We ran ωB97M-V/SMD//B3LYP-D4 on transition state 1 in the aqueous-phase Si–Ge scission of the SiGe model cluster Si(GeH<sub>3</sub>)(SiH<sub>3</sub>)(OH)-GeH<sub>3</sub> by HF (3 further explicit waters, etchant at 1 mol/L, associative path; at this point: Si-F forms and 2 H transfers) and found that its Si(central)–Ge(leaving) Wiberg index is 0.91, its charge of the central Si in Knizia's intrinsic atomic orbital scheme is 0.79 e, its IAO-derived partial atomic charge on the Ge being displaced is 0.15 e and its Wiberg bond index of the forming Si–F bond is 0.31.

We ran ωB97M-V/SMD//B3LYP-D4 on the first reaction intermediate in the aqueous-phase scission of the Si–Ge linkage of Si(GeH<sub>3</sub>)(OH)<sub>2</sub>–GeH<sub>3</sub> (modelling SiGe) by F⁻ (6 further explicit waters, etchant at 1 mol/L, associative path; at this point: adduct) and found that its Si(central)–Ge(leaving) Wiberg index is 0.85, its charge of the central Si in Knizia's intrinsic atomic orbital scheme is 1.30 e, its IAO-derived partial atomic charge on the Ge being displaced is 0.11 e and its Wiberg bond order (WBO) of the new silicon–fluorine bond is 0.41.